1. MnRuRhGe [F-43m, No. 216]: DFT (LDA) computed energy band gap 0.00 eV
2. Na4LiI5 [R-3m, No. 166], +2% biaxial strain in the (11-20) plane: DFT-HSE06 unit cell dimension a 4.561 Å, lattice parameter c 56.77 Å, crystallographic density D_x 3.637 g/cc, mean NN distance 3.186 Å, shortest center-to-vertex distance in the Na coordination polyhedron 3.237 Å, longest center-to-vertex distance in the Na coordination polyhedron 3.282 Å
3. BaAg2ZnSi [Imm2, No. 44]: DFT-r2SCAN crystallographic density D_x 6.554 g/cc, mean NN distance 2.789 Å, unit cell dimension a 4.535 Å, unit-cell parameter b 4.642 Å, lattice parameter c 10.75 Å, mean bond length between the Si site and its 4 nearest neighbours 2.654 Å
4. In3S4 [Cmmm, No. 65]: DFT-PBEsol E_f -0.56 eV atom⁻¹
5. Ni7Pd2 [P-31m, No. 162]: DFT-r2SCAN mean density of states in a window of roughly ±0.2 eV centred on E_F 1.381 states/eV per atom, spin polarization P close to the Fermi level -81.34 %, maximum atom-resolved spin moment 0.827 μB
6. W4Ru5Al [P4/mmm, No. 123]: DFT-PBEsol computed energy band gap 0.00 eV
7. CaMnRuGe2 [I-4m2, No. 119], spins parallel: AM05 total magnetic moment per atom 0.51 μB/atom
8. RbKPb2As2 [P3m1, No. 156]: PET-MAD-S 1.6 (machine-learned potential) (remark: without LO-TO splitting) highest phonon wavenumber at q = 0 (without LO–TO splitting) 182 cm⁻¹
9. AgSc4AlSe8 [P-42m], +1.2% uniaxial strain along [100]: DFT-PBEsol (remark: doubtful) effective mass of electrons 2.21 mₑ
10. ZnSnSe [R3m, No. 160]: SevenNet-0 (machine-learned potential) (remark: doubtful: it relaxed to a cell whose proportions differ from the given one's by over 8%) E_f -0.06 eV atom⁻¹
11. Cr4FeIr4 [Imm2, No. 44]: DFT-HSE06 volume per atom 12.5 Å3/atom
12. Ti2Ru7 [Fmmm, No. 69]: DFT-PBEsol mean density of states in a window of roughly ±0.2 eV centred on E_F 1.256 states/eV per atom
13. C4H6N4O3S2 [P-1, No. 2], at 4 GPa: r2SCAN-L computed energy band gap 3.10 eV
14. Pd6HfGe4 [P-6m2], on the lattice of Ni6HfGe4: DFT-r2SCAN computed energy band gap 0.00 eV
15. Mg5Zn [Amm2, No. 38]: DFT-PBEsol mean density of states in a window of roughly ±0.2 eV centred on E_F 0.346 states/eV per atom
16. RuFeIr6 [P4/mmm, No. 123]: DFT-r2SCAN mean density of states in a window of roughly ±0.4 eV centred on E_F 0.855 states/eV per atom, maximum atom-resolved spin moment 3.202 μB